amorphous Zr41Si11N48 (without spin, neighbours within 0.45 Å of the summed covalent radii) was studied in r²SCAN (remark: a learned potential made the glass), where its mean number of Si neighbors around N equals 0.26, its mean number of Zr neighbors around N equals 4.01, its mean number of N neighbors around Si equals 1.17, its mean number of Si nearest neighbors per Si atom equals 0.72, its mean number of Zr neighbors around Si equals 5.31 and its mean number of N neighbors around Zr equals 4.71.

Within r2SCAN+rVV10 + harmonic transition-state theory on rescaled rev-vdW-DF2 geometries and vibrations, subsurface C migration toward the (100) surface of Ir (1.7 at./nm² of C, subsurface-to-surface migration between the most stable sites, starting depth up to 2.15 Å) (remark: the real surface reconstructs, unlike this one) is found to have a base-10 logarithm of the rate constant in s⁻¹ at 200 °C of 12.4, a base-10 logarithm of the rate constant in s⁻¹ at 300 °C of 12.5 and a base-10 logarithm of the rate constant in s⁻¹ at 400 °C of 12.6.

Within PBE0-D3(BJ)//ωB97X-D3(BJ), the gas-phase dissociative ionization e⁻ + MeOH → OCH3 + H⁺ + 2 e⁻ (parent molecule: methanol) is found to have a thermodynamic threshold (T = 0 K) of 17.83 eV.

Si-rich a-SiN:H (13% H) containing one added Ru atom (total cell charge -1, mean over cells of the lowest-energy site) was studied in r²SCAN (remark: the glass is a bond-switching model), where its N↑ − N↓ equals 1 Bohr magnetons.

Within r2SCAN+rVV10, tetrakis(dimethylamido)hafnium adsorbed on a full inhibitor layer of thiophene (bound by thiophene → C4H3S* + ½ H2; 4.7 per nm²) on clean (111) surface of copper (1.48 nm² periodic slab model) is found to have a d_min(Hf_molecule–H_inhibitor) of 3.35 angstrom, a height of the precursor Hf atom above the topmost heavy atom of the undisturbed layer of 3.7 angstrom and a q_Bader of the adsorbed molecule of 0.00 e.

Within rev-vdW-DF2, the band of the N-H stretch of hydrogen-bonded NH3 bonded to Ga (mixed with the N-H stretch of hydrogen-bonded NH2 bonded to Ga; the highest in wavenumber of 3 such; 3 modes per cell) on NH2/NH3-terminated GaN(0001) (3:1 ratio, all surface Ga atoms capped) (slab model with a cell area of 1.0 nm²) (remark: the slab has an unscreened polarization field) is found to have an average length of the stretching bonds of 1.035 angstrom.

the reaction TiF2* → TiF* + F* on N/Ti-terminated TiN(100) was studied in rev-vdW-DF2, where its r(Ti···F) of the scissile bond in the transition structure equals 2.82 angstrom, its imaginary frequency of the transition state (magnitude, rigid slab) equals 40 cm⁻¹, its transition-state net Bader charge of the adsorbate equals -0.05 e and its zero-point vibrational energy correction to the forward reaction barrier equals -0.02 eV.

Y/Ta co-substituted Pca2₁ Hf0.5Zr0.5O2 (Y on 6.25% of cation sites, Ta on 6.25% of cation sites) (zero stress, single Hf14Zr14Y2Ta2O64 SQS, single domain, axis 1 ∥ long axis, axis 3 ∥ P (fluorite reference)) was studied in HSE06 (remark: not checked against measurements), where its piezoelectric strain constant d33 equals -1.7 pm/V, its piezoelectric strain constant d31 equals -4.6 pm/V, its piezoelectric strain constant d32 equals -1.8 pm/V, its piezoelectric strain constant d15 equals -3.8 pm/V, its piezoelectric strain constant d24 equals 6.6 pm/V and its d33,f piezo coefficient of a clamped thin film (c-axis direction) equals -3.47 pm/V.

Within r2SCAN+rVV10, wurtzite AlN with Li on 8.33% of the cation sites and Hf on 16.7% of the cation sites (stress-free, one quasi-random Al36Hf8Li4N48 cell) is found to have a volume/cation of 22.24 Å^3, a c-to-a ratio of 1.556 and an average internal cell parameter u, in units of c of 0.3887.

Within ωB97M-V//ωB97X-D3(BJ), Fe(CO)3(N2)⁺ → Fe(CO)3⁺ + N2 (gas phase) (remark: not checked against measurements; far from the other functionals; a ground state's spin is unsure) is found to have a D(0 K) of 0.67 eV.

Butanethiol adsorbed on amino-functionalized HfO2(001) (monoclinic phase, μ-NH2 coverage 3.8/nm², μ-OH coverage 3.8/nm²) (1.06 nm² periodic slab model) was studied in rev-vdW-DF2//r2SCAN+rVV10 (remark: not checked against measurements; the slab has a lower form), where its energy of molecular adsorption, with negative values meaning bound equals -0.69 eV.

Within HSE06, K2SrIn7 (Cmcm) (r2SCAN structure, axes a < b < c) is found to have a Sharvin conductance per unit area through the (111) plane of 0.194 ×10¹⁵ S/m².